ScI3Cl2 [C2/c] / derived from perturbation theory for the dielectric response (r2SCAN) / refractive index for light polarised along the slowest principal axis 2.72 / maximum principal-axis Born charge Z* for Sc 4.45 e
K3SbS4 [I-43m] / derived from perturbation theory for the dielectric response (r2SCAN) / refractive index for light polarised along the slowest principal axis 1.95 / mean Born effective charge Z* of antimony 2.91 e
NbOCl3 [P-421m] / derived from perturbation theory for the dielectric response (r2SCAN) / refractive index for light polarised along the slowest principal axis 2.02 / maximum principal-axis Born charge Z* for Nb 7.70 e
RbSb3Se5 [Pnma] / derived from perturbation theory for the dielectric response (r2SCAN) / refractive index for light polarised along the slowest principal axis 3.88 / mean Born effective charge Z* of antimony 4.80 e